DFT results

GGA-PBEsol run on InGa2AlP4 (Amm2), neutral Al-on-In antisite (site 1 of 2), 32-atom cell finished: calculated widest gap near the Fermi level = 1.340 eV, calculated gap between filled and empty levels = 1.340 eV
evGW0@r²SCAN run on SrPb2Ti3O9 (Pm), neutral oxygen monovacancy (V_O) (site 6 of 9), 30-atom supercell (remark: doubtful) finished: calculated widest gap near the Fermi level = 2.300 eV